Compound, Symmetry, Theory, Remark, Result
LaCuSe2, P2_1/c, HSE06, -, computed band gap Eg 0.7 eV
Y2CuP2O, C2/m, r2SCAN, -, formation energy from the elements -1.9 eV atom⁻¹
Sr3Pd7Ag2, R-3m, r2SCAN, -, formation energy from the elements -0.5 eV atom⁻¹
HgCdBr3, C2/m, r²SCAN+rVV10, -, me* at 17° from a 1.2 mₑ; effective mass of electrons along the crystallographic b axis 1.3 mₑ; conduction-band effective mass at 17° from the normal to the (001) plane 14 mₑ
La2Ni3P4, P-4m2, HSE06, -, computed band gap Eg 0.0 eV
Heusler Pd2ZrSn, -, r2SCAN, -, DOS at the Fermi level (SOC included) 0.41 per eV per atom
K2RhOs3O12, R-3m, r2SCAN, -, formation energy from the elements -1.3 eV atom⁻¹
Ca3Pd8Bi, R3m, r2SCAN, -, average Bader charge of Ca 1.39 e; average Bader charge of Pd -0.54 e; average Bader charge of Bi 0.18 e
TaVAl2, I4/mmm, r2SCAN, elastically unstable, C11 190 GPa; C12 195 GPa; C13 105 GPa; C33 258 GPa; C44 124 GPa; C66 162 GPa
Ba2Pd4Sn3Sb, P-4m2, r2SCAN, -, minimum Pd–Sn interatomic distance 2.70 Å; minimum Pd–Sb interatomic distance 2.76 Å; minimum Ba–Pd interatomic distance 3.57 Å
Mo2GaB, P6_3/mmc, r2SCAN, -, volume-normalized absorption cross section of a small nanosphere in water (400–700 nm) 9.4 μm²/μm³; volume-normalized absorption cross section of a small nanosphere in water (700–1350 nm) 4.2 μm²/μm³
Ti3GeN, Cmcm, r2SCAN, -, minimum Ti–N interatomic distance 2.08 Å; minimum Ti–Ge interatomic distance 2.60 Å